First-principles data

Crystal & Space group & Case & Method & Remark & Result & measured \\
\hline
Ag2SnSe3 & Cmc21 & (010) surface, 11.0 Å film & LDA & - & computed electronic band gap 0.44 eV & bulk Ag2SnSe3 (phase not stated): band gap 0.81 eV (293 K, photoelectric gap, photoconductivity) \\
PdAu$_2$Al$_6$(100) surface & Immm & slab thickness = 8.5 Å & PBEsol & - & E$_{vac}$ − E$_F$ 4.52 eV & - \\
Zr$_2$MoCu(110) surface & P4/mmm & slab thickness = 7.1 Å & MGGAC & - & E$_{vac}$ − E$_F$ 4.31 eV & - \\
YPd$_2$Si$_2$(100) surface & I4/mmm & slab thickness = 8.2 Å & HSE06 & doubtful & N(E) within ~0.2 eV of E$_F$ 0.454 states/eV per atom & - \\
MgZrSe2 & P63/mmc & (11-20) surface, 9.3 Å film & r2SCAN+D3(BJ)+SOC & doubtful: it includes the strain energy of another functional's geometry & surface energy 1.35 J/m^2 & - \\
Sn$_3$S$_4$Se$_2$ & - & point defect As$_{\mathrm{Se}}$ in a sheet, 25% As doping & rSCAN & doubtful & net spin magnetic moment per cell 0.333 Bohr magnetons; maximum local spin moment 0.079 Bohr magnetons & - \\
MoRu$_2$Ni & P4/mmm & point defect Mo$_{\mathrm{Ni}}$[0], 32 atoms per supercell & mBEEF & - & N(E) within ~0.4 eV of E$_F$ 0.735 states/eV per atom & - \\
SrMg5 & P4/mmm & - & r2SCAN & doubtful & N(E) within ~0.4 eV of E$_F$ 0.428 states/eV per atom & - \\
La$_3$SbO$_3$ & P$\bar{1}$ & point defect Si$_{\mathrm{Sb}}$, 1 in every 4 substituted & r2SCAN & doubtful & net spin magnetic moment per cell 0.333 Bohr magnetons; maximum local spin moment 0.117 Bohr magnetons & - \\
Ba$_2$SrSb$_2$(11$\bar{2}$0) surface & P$\bar{3}$m1 & slab thickness = 8.6 Å & HSE06 & - & computed smallest direct gap 0.884 eV & - \\
V2HfMoO8 & Cmm2 & (010) surface, 10.0 Å film & r2SCAN & doubtful: it includes the strain energy of another functional's geometry & surface energy 0.67 J/m^2 & - \\
Nb$_2$W$_3$MoC$_6$ & Pmm2 & point defect V$_{\mathrm{C}}$[0] (site 3 of 6), 48 atoms per supercell & PBEsol & - & N(E) within ~0.4 eV of E$_F$ 0.430 states/eV per atom & - \\